Simulation summary

Formula & Symmetry & Case & Method & Remark & Result \\
\hline
S7SeSn3Ti & - & neutral missing tin atom (next to 5 S and 1 Se) in a sheet, 36-atom cell & DFT-PBE & doubtful & CBM depth below vacuum 5.50 eV \\
Fe2GeMn & #166 & neutral missing manganese atom, 32-atom cell, from the pure elements & DFT-r2SCAN & doubtful: it includes the strain energy of another functional's geometry & formation energy E_f 1.21 eV \\
AlGa2O6Sc & #146 & - & r2SCAN+rVV10 & doubtful: it includes the strain energy of another functional's geometry & Sc3AlO6–Ga3AlO6 mixing energy (R3 endmembers as reference) 17.71 meV atom⁻¹ \\
As2Ga6PSb3 & #6 & - & DFT-HSE06 & doubtful: the step to a band edge, which was taken from another method's bands, may not hold here & calculated VBM–CBM gap 0.22 eV \\